First-principles data

Within r²SCAN-D4//ωB97X-D3(BJ), the gas-phase reaction BBr₂OCH₃ + CH₃OH → BBr(OCH₃)₂ + HBr (remark: the same calculation in ωB97M-V missed its lab check on activation energies) is found to have an activation enthalpy at 298 K (from separated reactants, singlet path) of -8.0 kJ/mol. Within ωB97M-V//ωB97X-D3(BJ), the gas-phase abstraction Ru(cymene)(chd) + CH3 → Ru(cyclo[CH2CHCHCHCHCH])(cymene) + CH4 (chd: 1,3-cyclohexadiene, cymene: p-cymene) (remark: this method missed its lab check on activation energies) is found to have an activation enthalpy at 298 K (from separated reactants, doublet path) of 31.8 kJ/mol. Within PBE0-D3(BJ)//ωB97X-D3(BJ), the gas-phase protolysis Rh(CH2CHCH2)(CO)2 + HBr → RhBr(CO)2 + CH3CHCH2 (remark: the same calculation in ωB97M-V missed its lab check on activation energies) is found to have an activation enthalpy at 298 K (from separated reactants, singlet path) of 32.1 kJ/mol. the gas-phase abstraction Ni(Me-amd)2 + H → Ni(CH3NC(CH2)NCH3)(Me-amd) + H2 (Me-amd: N,N'-dimethylacetamidinate) was studied in r²SCAN-D4//ωB97X-D3(BJ) (remark: the same calculation in ωB97M-V missed its lab check on activation energies), where its activation enthalpy at 298 K (from separated reactants, doublet path) equals -6.6 kJ/mol. Within PBE0-D3(BJ)//ωB97X-D3(BJ), the gas-phase reaction RuOF₄ + HBr → RuOBrF₃ + HF (remark: the same calculation in ωB97M-V missed its lab check on activation energies; part of the path wasn't followed, so the barrier may be higher) is found to have an activation enthalpy at 298 K (from separated reactants, singlet path) of 33.6 kJ/mol. Within PW6B95-D3(BJ)//ωB97X-D3(BJ), the gas-phase reaction Mo(MeCp)(CO)(NO) + Si(NH2)(OSiH3)3 → MoH(NHSi(OSiH3)3)(MeCp)(CO)(NO) (second reactant: a molecular model of an amino group on oxide; surface modeled: silicon oxynitride) (remark: not checked against measurements) is found to have an activation enthalpy at 298 K (from separated reactants, singlet path) of -23.3 kJ/mol. Within r²SCAN-D4//ωB97X-D3(BJ), the gas-phase oxygen transfer CoCl2 + N2O → CoOCl2 + N2 (remark: the same calculation in ωB97M-V missed its lab check on activation energies; a far lower saddle may exist) is found to have an activation enthalpy at 298 K (from separated reactants, quartet path) of 82.6 kJ/mol. Within r²SCAN-D4//ωB97X-D3(BJ), SiH₂I₂ + Si₂Cl₆ → SiH₂ISiCl₃ + SiCl₃I (silylation, gas phase) (remark: not checked against measurements; a lower saddle may exist) is found to have an activation enthalpy at 298 K (from separated reactants, singlet path) of 289.4 kJ/mol. the gas-phase protolysis PtH(CH3)2Cp + H2 → PtH2(CH3)Cp + CH4 was studied in r²SCAN-D4//ωB97X-D3(BJ) (remark: the same calculation in ωB97M-V missed its lab check on activation energies; part of the path wasn't followed, so the barrier may be higher), where its activation enthalpy at 298 K (from separated reactants, singlet path) equals 165.6 kJ/mol. Within PBE0-D3(BJ)//ωB97X-D3(BJ), the gas-phase protolysis Mo((CH3)3CN)2(N(CH3)2)2 + H2O2 → Mo((CH3)3CN)2(N(CH3)2)(OOH) + HN(CH3)2 (remark: the same calculation in ωB97M-V missed its lab check on activation energies) is found to have an activation enthalpy at 298 K (from separated reactants, singlet path) of -13.4 kJ/mol. Within CCSD(T)//ωB97X-D3(BJ), the gas-phase reaction SiCl₃NH₂ + NH₃ → SiCl₂(NH₂)₂ + HCl (remark: the same calculation in ωB97M-V missed its lab check on activation energies) is found to have an activation enthalpy at 298 K (from separated reactants, singlet path) of 37.0 kJ/mol. the gas-phase abstraction Rh(C2H4)2(acac) + NH2 → Rh(CH3C(O)CHC(CH2)O)(C2H4)2 + NH3 (acac: acetylacetonate) was studied in PBE0-D3(BJ)//ωB97X-D3(BJ) (remark: the same calculation in ωB97M-V missed its lab check on activation energies), where its activation enthalpy at 298 K (from separated reactants, doublet path) equals 10.3 kJ/mol. Within r²SCAN-D4//ωB97X-D3(BJ), the vapor-phase ligand metathesis of TaF₅ with GeH₄ giving TaHF₄ and GeH₃F (remark: not checked against measurements; the saddle lies below the separated products) is found to have an activation enthalpy at 298 K (from separated reactants, singlet path) of 94.8 kJ/mol. the gas-phase protolysis MoH2Cp2 + (CH3)2NNH2 → MoH(CH3N(CH3)NH)Cp2 + H2 was studied in PW6B95-D3(BJ)//ωB97X-D3(BJ) (remark: the same calculation in ωB97M-V missed its lab check on activation energies), where its activation enthalpy at 298 K (from separated reactants, singlet path) equals 254.8 kJ/mol. the gas-phase silylation WBr5 + SiHCl3 → W(SiCl3)Br4 + HBr was studied in PW6B95-D3(BJ)//ωB97X-D3(BJ) (remark: not checked against measurements; strong spin-orbit coupling is left out), where its activation enthalpy at 298 K (from separated reactants, doublet path) equals 109.2 kJ/mol. the gas-phase ligand exchange Co(acac)2 + Si2H6 → CoH(acac) + CH3C(O)CHC(CH3)OSiH2SiH3 (acac: acetylacetonate) was studied in PW6B95-D3(BJ)//ωB97X-D3(BJ) (remark: not checked against measurements; the saddle lies below the separated products), where its activation enthalpy at 298 K (from separated reactants, quartet path) equals 69.6 kJ/mol. the gas-phase protolysis RuCl2(CO)3 + CH3OH → Ru(CH3O)Cl(CO)3 + HCl was studied in ωB97M-V//ωB97X-D3(BJ) (ωB97X-V for some structures) (remark: this method missed its lab check on activation energies; the saddle lies below the separated products), where its activation enthalpy at 298 K (from separated reactants, singlet path) equals 16.5 kJ/mol. the gas-phase protolysis WO(OH)3F + H2O → WO(OH)4 + HF was studied in CCSD(T)//ωB97X-D3(BJ) (remark: the same calculation in ωB97M-V missed its lab check on activation energies; the saddle lies below the separated products; its basis overbinds saddles with such heavy atoms, so the barrier is probably too low), where its activation enthalpy at 298 K (from separated reactants, singlet path) equals 8.9 kJ/mol. the gas-phase protolysis MoHCp(CO)3 + N2H4 → Mo(NH2NH)Cp(CO)3 + H2 was studied in PW6B95-D3(BJ)//ωB97X-D3(BJ) (remark: the same calculation in ωB97M-V missed its lab check on activation energies; part of the path wasn't followed, so the barrier may be higher), where its activation enthalpy at 298 K (from separated reactants, singlet path) equals 235.4 kJ/mol. the gas-phase reaction Co(CH₂CHCH₂)(CO)₃ + H₂O₂ → Co(OOH)(CO)₃ + CH₃CHCH₂ was studied in ωB97M-V//ωB97X-D3(BJ) (remark: this method missed its lab check on activation energies), where its activation enthalpy at 298 K (from separated reactants, triplet path) equals 86.6 kJ/mol. Within r²SCAN-D4//ωB97X-D3(BJ), the vapor-phase ligand metathesis of TiHBr₃ with SiH₄ giving TiH₂Br₂ and SiH₃Br (remark: not checked against measurements; the saddle lies below the separated products) is found to have an activation enthalpy at 298 K (from separated reactants, singlet path) of 88.1 kJ/mol. Within CCSD(T)//ωB97X-D3(BJ), the oxidative addition reaction PtCl₂(CO) + PH₃ → PtH(PH₂)Cl₂(CO) in the gas phase (remark: the same calculation in ωB97M-V missed its lab check on activation energies; its basis overbinds saddles with such heavy atoms, so the barrier is probably too low) is found to have an activation enthalpy at 298 K (from separated reactants, singlet path) of -76.0 kJ/mol. the gas-phase reaction SiH₂I₂ + H₂O₂ → SiHI₂OOH + H₂ was studied in PW6B95-D3(BJ)//ωB97X-D3(BJ) (remark: the same calculation in ωB97M-V missed its lab check on activation energies), where its activation enthalpy at 298 K (from separated reactants, singlet path) equals 129.4 kJ/mol. Within r²SCAN-D4//ωB97X-D3(BJ), the gas-phase protolysis MoH2(EtCp)2 + HI → MoH(EtCp)2I + H2 (remark: the same calculation in ωB97M-V missed its lab check on activation energies) is found to have an activation enthalpy at 298 K (from separated reactants, singlet path) of 63.8 kJ/mol. the B(CH₂)(CH₃)₂ + HCl abstraction channel of the gas-phase Cl + B(CH₃)₃ reaction was studied in ωB97M-V//ωB97X-D3(BJ) (remark: this method missed its lab check on activation energies; a lower saddle may exist), where its activation enthalpy at 298 K (from separated reactants, doublet path) equals -17.9 kJ/mol. the gas-phase reaction CpIn + PH₃ → In(PH₂) + C5H6 was studied in PW6B95-D3(BJ)//ωB97X-D3(BJ) (remark: the same calculation in ωB97M-V missed its lab check on activation energies), where its activation enthalpy at 298 K (from separated reactants, singlet path) equals 128.6 kJ/mol. Within r²SCAN-D4//ωB97X-D3(BJ), the gas-phase protolysis Si(OCH3)4 + HCOOH → Si(OCH3)3(OCHO) + CH3OH (remark: the same calculation in ωB97M-V missed its lab check on activation energies) is found to have an activation enthalpy at 298 K (from separated reactants, singlet path) of 23.4 kJ/mol. the gas-phase reaction Rh(hfac)(CO) + H₂O → RhH(hfac)(OH)(CO) (hfac: hexafluoroacetylacetonate) was studied in PW6B95-D3(BJ)//ωB97X-D3(BJ) (remark: the same calculation in ωB97M-V missed its lab check on activation energies), where its activation enthalpy at 298 K (from separated reactants, singlet path) equals 19.4 kJ/mol. the gas-phase oxidative addition IrCp + H2O → IrHCp(OH) was studied in PW6B95-D3(BJ)//ωB97X-D3(BJ) (remark: the same calculation in ωB97M-V missed its lab check on activation energies; strong spin-orbit coupling is left out), where its activation enthalpy at 298 K (from separated reactants, singlet path) equals -58.7 kJ/mol. Within PBE0-D3(BJ)//ωB97X-D3(BJ), the gas-phase protolysis SiCl(CH3)2(OH) + H2O → SiCl(CH3)(OH)2 + CH4 (remark: the same calculation in ωB97M-V missed its lab check on activation energies) is found to have an activation enthalpy at 298 K (from separated reactants, singlet path) of 151.0 kJ/mol. the gas-phase reaction SiF(OH)₃ + H₂O → Si(OH)₄ + HF was studied in PW6B95-D3(BJ)//ωB97X-D3(BJ) (remark: the same calculation in ωB97M-V missed its lab check on activation energies), where its activation enthalpy at 298 K (from separated reactants, singlet path) equals 91.5 kJ/mol. the gas-phase protolysis B(CH3)3 + CH3OH → B(CH3)2(OCH3) + CH4 was studied in PBE0-D3(BJ)//ωB97X-D3(BJ) (remark: the same calculation in ωB97M-V missed its lab check on activation energies), where its activation enthalpy at 298 K (from separated reactants, singlet path) equals 68.2 kJ/mol.